Computed values

- hydroxylated monoclinic ZrO2(-111), with 4.5 bridging OH per nm², C atom (in C9H17N2O3Zr; bonded to H, 2 C and Zr; one of 5 alike) of the adsorbed product of the step O-Zr(C5H5)(NMe2)2* + O3 → O-Zr(C5H5)(NMe2)(NMeCH2-OOOH)* (earlier: ZrCp(NMe2)3 binds at O-H and loses NMe2 as HNMe2), coverage 0.75 per nm²: PBEsol ΔSCF on r2SCAN+rVV10 geometries (remark: its lab check passed, but had no case like this; the product may have lower forms) C 1s BE (vs. E_vac of the adsorbate-free surface, one-point calibration to experiment) 289.24 eV
- bond scission HCHO* → CH2* + O* on Mo(110) bearing 1.1 coadsorbed toluene per nm², periodic surface cell of 1.75 square nanometres: optB88-vdW//rev-vdW-DF2 (remark: the same calculation in rev-vdW-DF2 missed its lab check on clean surfaces' barriers) transition-state energy relative to the adsorbed reactant 0.38 eV, reverse activation barrier from the separately adsorbed products 1.93 eV
- gas-phase protolysis Sc(MeCp)3 + HCOOH → Sc(HCOO)(MeCp)2 + MeCpH, MeCpH: 1-methylcyclopentadiene: PBE0-D3(BJ)//ωB97X-D3(BJ) (remark: the same calculation in ωB97M-V missed its lab check on activation energies) singlet TS enthalpy relative to isolated reactants (T = 298 K) -54.9 kJ/mol
- reduced-density amorphous InGaZnO4 (ρ = 5.53 g cm⁻³), O atom (neighbours Zn at 1.89 Å (which has 4 O), In at 2.06 Å (6 O), In at 2.11 Å (6 O)), undefected host, quenched structure no. 8, broadening width 1 eV, energies corrected to reproduce the experimental peak in ZnO: r2SCAN with half a core hole (remark: such values missed their lab check; a learned potential made the glass) E_onset (O K-edge, σ = 0.25 Mb) 531.58 eV, O K-edge XAS centroid (528–548 eV) 538.45 eV, energy position of peak 1 of 2 in the O K-edge X-ray absorption near-edge structure 534.4 eV, energy of the 2nd of 2 peaks in the O K-edge XANES 538.0 eV
- amorphous Al2O3 on amorphous InGaZnO4, O vacancy with added S (charge +2; 0.7 Å into the amorphous InGaZnO4 from the interface; nearest its centre are S at 0.0 Å, O at 1.7 Å and In at 2.4 Å) in a stack: PBEsol on HSE06 geometries (remark: atoms' shifts narrowly missed their lab check; one small model of the interface; includes a wider rearrangement of the stack; atoms move off their sites) initial-state contribution to the defect-induced O 1s binding-energy shift of an atom 1.7 Å from the defect's center 1.91 eV, initial-state contribution to the defect-induced In 3d binding-energy shift of an atom 2.4 Å from the defect's center 0.61 eV, initial-state contribution to the defect-induced O 1s binding-energy shift of an atom 2.6 Å from the defect's center 0.96 eV, initial-state contribution to the defect-induced Zn 2p binding-energy shift of an atom 2.6 Å from the defect's center 0.46 eV, initial-state contribution to the defect-induced Ga 2p binding-energy shift of an atom 2.6 Å from the defect's center 0.39 eV, initial-state contribution to the defect-induced O 1s binding-energy shift of an atom 2.9 Å from the defect's center -0.25 eV
- amorphous multicomponent oxide with In, Ga and Zn cations in a mole ratio of 4:1:1, In atom (with a share of the trapped electrons; neighbours O at 2.09, 2.11 and 2.15 Å; nearest metal In at 2.85 Å; 3.78 Å from the defect) at interstitial H (charge -1; as a hydroxyl; nearest metals Ga at 2.4 Å, In at 2.7 Å, In at 2.7 Å, In at 2.9 Å and In at 3.1 Å): DFT-r2SCAN (remark: not checked against measurements; a learned potential made the glass; metals trap two of the electrons, and in HSE06 such forms are almost never as stable as charge +1; includes a lasting rearrangement of the glass; without the cell's charged background, about 0.2 eV higher per unit of positive charge; with the core hole its sign may differ) In 1s XPS binding energy shift (initial-state approximation) referenced to the mean of all In sites in the defect-free film 0.93 eV, ΔEB(In 1s, initial state) with respect to the same site in the defect-free cell 0.53 eV
- VN in P-6m2, La on V's site: DFT-r2SCAN Bader charge on La 1.41 e, atomic magnetic moment of lanthanum 0.07 μ_B, defect relaxation volume 17.4 Å³, nearest La–N separation 2.27 Å, nearest La–V separation 2.72 Å
- TiN(111), with a full layer of NH in the places of the next N, surface N atom (bonded to H and 3 Ti, and to Hf of the adsorbate; donating an H bond to O; level with the adsorbate-free surface's top heavy atom; one of 3 alike) beside intact adsorbed Hf(OMe)4, coverage 1.08 per nm²: PBEsol ΔSCF on r2SCAN+rVV10 geometries (remark: its lab check passed, but had no case like this; an idealized termination) N 1s binding energy (referenced to the Fermi level, calibrated to one measured line) 396.72 eV, N 1s binding energy shift relative to the substrate peak -0.71 eV
- F-terminated Si(100)-(2×1) (one F per dimer atom), recoil ejection of Si from the surface, Si launched straight out along the surface normal, E_recoil = 13.61 eV, 4×Si-Si bonds, 2.71 Å under the highest atom, A = 1.18 nm², T = 0 K, one run: r2SCAN molecular dynamics restoring force on the silicon atom at t = 5.68 fs 5.21 eV/Å, restoring force on the silicon atom at t = 11.96 fs 5.00 eV/Å, restoring force on the silicon atom at t = 17.87 fs 3.66 eV/Å, restoring force on the silicon atom at t = 25.79 fs 3.25 eV/Å, restoring force on the silicon atom at t = 34.72 fs 1.53 eV/Å, restoring force on the silicon atom at t = 44.52 fs 1.40 eV/Å
- gaseous V(NEtMe)2, name: bis(ethylmethylamido)vanadium: G0W0@ωB97X-D3(BJ)//ωB97X-D3(BJ) (remark: not checked against measurements) ionisation energy of occupied level 13, counted from the highest, degenerate levels grouped 13.6 eV, ionisation energy of occupied level 14, counted from the highest, degenerate levels grouped 13.8 eV, ionisation energy of occupied level 15, counted from the highest, degenerate levels grouped 14.2 eV, ionisation energy of occupied level 16, counted from the highest, degenerate levels grouped 14.7 eV, ionisation energy of occupied level 17, counted from the highest, degenerate levels grouped 15.6 eV, ionisation energy of occupied level 18, counted from the highest, degenerate levels grouped 15.9 eV
- hydroxylated m-HfO2(-111) slab with 2.3 singly coordinated and 2.3 bridge-bonded OH groups per nm² of surface, Cl atom (in C2H6ClSi; bonded to Si, and to Hf of the surface) of reacted SiMe2Cl2 (split into C2H6ClSi (on Hf and O) and Cl (on Hf)), 0.76 nm⁻² coverage: PBEsol ΔSCF on r2SCAN+rVV10 geometries (remark: not checked against measurements; other products may be lower) core-level Cl 2p3/2 binding-energy shift (relative to Cl bonded to Si in gaseous SiMe2Cl2) -1.05 eV
- rock salt AlN with Zn on 12.5% of the cation sites and Ge on 12.5% of the cation sites, stress-free, one quasi-random Al36Zn6Ge6N48 cell: r2SCAN+rVV10 volume/cation 17.07 Å³
- zinc-blende Ge0.5Si0.5, Ir substituting for Si (IrSi), ordered model, q = +1, n_def = 1×10²⁰ cm⁻³, without phonon-carrier scattering: PBEsol (partly with r2SCAN force constants) + T-matrix and Boltzmann transport (remark: the same calculation in r2SCAN missed its lab check on dopants that give free carriers; from a small supercell, whose images affect the defect strongly; the real, disordered material conducts heat much less well) κph at T = 200 K 48.1 W/(m K), κph at T = 400 K 29.3 W/(m K), κph at T = 600 K 21.9 W/(m K)
- amorphous H12Si108 (a-Si:H, 10 at.% H), reaction Si-H + NH3 → Si-NH2 + H2 of one molecule with one Si-H bond, one bond (d = 1.51 Å) picked for its low-lying product, attacked Si with 1 H and 3 Si neighbours, leaving H with 1 Si neighbours: r2SCAN+rVV10 (remark: a learned potential made the glass) calculated Eg (Γ point, unreacted cell without the molecule) 1.17 eV, calculated reactant-state energy gap of the cell at the Gamma point (molecule alongside) 1.16 eV, calculated Γ–Γ gap of the periodic cell in the product configuration 1.16 eV
- uncoated MgO(100) substrate, ordered monolayer of the alcohol C4H10O (R-OH → RO* + H*, R = butyl, H* on a surface anion), 4.55 molecules per square nanometre, with 2 in the computational cell: optB88-vdW on rev-vdW-DF2 geometries (remark: not checked against measurements; protons moved, so the layer isn't quite the equation's product) grafting energy per molecule from the vapour onto the ungrafted surface (favourable when negative) -1.22 eV
- h-BN, Be–C defect pair (BeB–CN), at the measured lattice, charge +1, spin 1/2, about Cs symmetry, nucleus: Be with 3 N at 1.67 to 1.88 Å and 1 C at 1.75 Å, part of the defect, 1.67 Å from the atom with the most spin: DFT-HSE06 ⁹Be hyperfine eigenvalue with the smallest magnitude 3.42 MHz, ⁹Be hyperfine tensor principal value intermediate in absolute size 3.74 MHz, ⁹Be hyperfine tensor principal value of greatest absolute size 4.95 MHz
- dissociation of adsorbed OH into adsorbed H and O on Al-terminated NiAl(100): rev-vdW-DF2 (remark: not checked against measurements) reaction energy E_rxn, non-interacting separate adsorbates -0.44 eV
- the reaction SiCl4* → SiCl3* + Cl* on Ni-terminated δ-Ni2Si(100) (axes b < a < c) precovered with 13.4 Si per nm², 1.05 nm² cell: r2SCAN+rVV10//rev-vdW-DF2 (remark: the same calculation in rev-vdW-DF2 missed its lab check on clean surfaces' barriers; the saddle is mainly another motion than the bond's breaking) transition-state energy relative to the adsorbed reactant 0.56 eV, energy of the activated complex relative to the reactant in the gas phase 0.12 eV
- zinc-blende GaAs in F-43m, #216, F substituting for As (FAs), charge +2, C2v symmetry, atom: the defect's F, with 2 Ga as neighbours: HSE06 at r2SCAN's lattice largest wavenumber from the one-atom partial Hessian (rest of the 64-site supercell frozen, one k-point) 213 cm^-1
- the first transition state in the aqueous cleavage of the Si-C bond of Si(OH)F2-CH3 (a cluster model of a low-k organosilicate) by HF with H3O⁺, 3 further explicit waters, etchant at 1 mol/L, its parts already together, associative path; at this point: Si-F forms and H transfer: ωB97M-V/SMD//B3LYP-D4 Wiberg bond order (WBO) of the silicon–carbon bond to the leaving group 0.82, q_IAO(central Si) 1.93 e, partial charge on the leaving carbon from intrinsic atomic orbital analysis -0.94 e, Si-F Wiberg bond order (forming bond) 0.20
- amorphous MgAl2O4, reaction Al-O + HF → Al-F + H-O of one molecule with one Al-O bond, mean over 3 typical bonds: r2SCAN+rVV10 (remark: this method missed its lab check on reaction energies; a learned potential made the glass; the search is unsure in glasses with a metal; many such bonds gave no path; at some sites the attacked bond doesn't fully break; at some sites it includes a lasting rearrangement of the glass) overall reaction energy from the free gas molecule and guest-free glass to the product (negative if downhill) -0.48 eV
- 4L GaSe (AbbA/BccB/CbbC/BaaB), stacking notation starts at the bottom, capitals mark anions: rev-vdW-DF2 with spin-orbit coupling (remark: not checked against measurements) ΔV (electrostatic potential averaged over atomic sites, layer 2 − layer 1, counted from the bottom) -13.0 mV, ΔV (electrostatic potential averaged over atomic sites, layer 3 − layer 2, counted from the bottom) 1.6 mV, ΔV (electrostatic potential averaged over atomic sites, layer 4 − layer 3, counted from the bottom) -37.8 mV
- β-Si3N4(0001) with NH2 at 6.0 × 10¹⁴ cm⁻² and NH at 6.0 × 10¹⁴ cm⁻², reaction N-H* + Al2Me6 → N-Al2Me5* + CH4 (first ligand exchange), computational cell spanning 1.50 nm^2: transition-state theory on HSE06-D3(BJ)//r2SCAN+rVV10 with a ωB97M-V cluster correction (remark: r2SCAN+rVV10 missed its lab check on barriers; a lower path may exist) base-10 log of the elementary-step rate constant, in s⁻¹, from the adsorbed initial state at 100 °C -6.6, base-10 log of the elementary-step rate constant, in s⁻¹, from the adsorbed initial state at 200 °C -2.4, base-10 log of the elementary-step rate constant, in s⁻¹, from the adsorbed initial state at 300 °C 0.3, base-10 log of the elementary-step rate constant, in s⁻¹, from the adsorbed initial state at 400 °C 2.2
- near-interface F-decorated C_Si defect in the polar-face SiO2/4H-SiC stack, 0.8 Å inside 4H-SiC from interface 1, SiO2/4H-SiC on the (0001) Si face: TASK (remark: one site in one model; shallow levels aren't counted) thermodynamically stable charge state with EF at the 4H-SiC valence band maximum 1 e, stable charge state at the CBM of 4H-SiC 0.00 e